First-principles data

With r2SCAN+rVV10 on rescaled r2SCAN geometries, we obtain for P_i migration in Ni3Al (space group Pm-3m) (along the migration path, P displaces a host Ni atom and occupies its site) (remark: not checked against measurements; run without spin, though r2SCAN would give the crystal moments) a migration barrier for diffusion in three dimensions (without zero-point energy) of 1.75 eV and a migration barrier for diffusion in three dimensions (with zero-point energy from r2SCAN) of 1.70 eV. Calculations on He migration by the interstitial mechanism in TaN (space group P-62m) with r2SCAN+rVV10 on rescaled r2SCAN geometries (remark: not checked against measurements) yield a migration barrier for diffusion in three dimensions (without zero-point energy) of 2.74 eV and a migration barrier for diffusion in three dimensions (with zero-point energy from r2SCAN) of 2.79 eV. With r2SCAN, we obtain for N migration by the interstitial mechanism in TaSi2 (space group P6222) (remark: not checked against measurements; a lower path may have been missed) a migration barrier for diffusion in three dimensions (without zero-point energy) of 1.18 eV and a migration barrier for diffusion in three dimensions (with zero-point energy) of 1.15 eV. With r2SCAN+rVV10 on rescaled r2SCAN geometries, we obtain for B_i migration in Ta (space group P42/mnm) (remark: the same calculation in r2SCAN missed its lab check on diffusivities) a migration barrier for diffusion in three dimensions (without zero-point energy) of 1.12 eV and a migration barrier for diffusion in three dimensions (with zero-point energy from r2SCAN) of 1.09 eV. With r2SCAN+rVV10 on rescaled r2SCAN geometries, we obtain for O migration by the interstitial mechanism in Ti3SiC2 (space group P63/mmc) (at rest O takes a site of C and pushes that atom out) (remark: not checked against measurements; the lowest interstitial has a host atom off its site, which may take a high barrier to reach; reaching this path from the most stable site may cost more) a migration barrier for diffusion in three dimensions (without zero-point energy) of 5.29 eV and a migration barrier for diffusion in three dimensions (with zero-point energy from r2SCAN) of 5.29 eV. Calculations on Ar_i migration in Pd (space group Fm-3m) (in its equilibrium configuration Ar kicks out a host Pd atom and occupies its site) with RPBE on rescaled r2SCAN geometries (remark: not checked against measurements; run without spin, though r2SCAN would give the crystal moments; the small cell strains the interstitial, raising its energy; the small cell strains the saddle, raising its energy; a lower path may have been missed; reaching this path from the most stable site may cost more) yield a migration barrier for diffusion in three dimensions (without zero-point energy) of 0.36 eV and a migration barrier for diffusion in three dimensions (with zero-point energy from r2SCAN) of 0.36 eV. Calculations on S migration by the interstitial mechanism in RhSi (space group Pnma) (on the way S takes a site of Si and pushes that atom out) with PBEsol on rescaled r2SCAN geometries (remark: not checked against measurements) yield a migration barrier for diffusion in three dimensions (without zero-point energy) of 1.16 eV and a migration barrier for diffusion in three dimensions (with zero-point energy from r2SCAN) of 1.13 eV. Calculations on H migration by the interstitial mechanism in CoSi (space group P213) with r2SCAN+rVV10 on rescaled r2SCAN geometries (remark: not checked against measurements; one hop wasn't confirmed by a DFT saddle, so a barrier may be higher) yield a migration barrier for diffusion in three dimensions (without zero-point energy) of 0.97 eV and a migration barrier for diffusion in three dimensions (with zero-point energy from r2SCAN) of 0.97 eV. Calculations on F_i migration in Nb4N3 (space group I4/mmm) (in its equilibrium configuration F kicks out a host N atom and occupies its site) with r2SCAN (remark: not checked against measurements; the lowest interstitial has a host atom off its site, which may take a high barrier to reach) yield a migration barrier for diffusion in three dimensions (without zero-point energy) of 3.13 eV and a migration barrier for diffusion in three dimensions (with zero-point energy) of 3.15 eV. Calculations on S_i migration in IrO2 (space group P42/mnm) (in its equilibrium configuration S kicks out a host O atom and occupies its site) with r2SCAN (remark: not checked against measurements) yield a migration barrier for diffusion in three dimensions (without zero-point energy) of 2.21 eV and a migration barrier for diffusion in three dimensions (with zero-point energy) of 2.20 eV. Calculations on C_i migration in WSi2 (space group I4/mmm) with r2SCAN+rVV10 on rescaled r2SCAN geometries (remark: not checked against measurements) yield a migration barrier for diffusion in three dimensions (without zero-point energy) of 0.93 eV and a migration barrier for diffusion in three dimensions (with zero-point energy from r2SCAN) of 0.86 eV. Calculations on Cl_i migration in HfN (space group Fm-3m) (in its equilibrium configuration Cl kicks out a host N atom and occupies its site) with PBEsol on rescaled r2SCAN geometries (remark: not checked against measurements; the small cell strains the interstitial, raising its energy; the small cell strains the saddle, raising its energy) yield a migration barrier for diffusion in three dimensions (without zero-point energy) of 1.94 eV and a migration barrier for diffusion in three dimensions (with zero-point energy from r2SCAN) of 1.94 eV.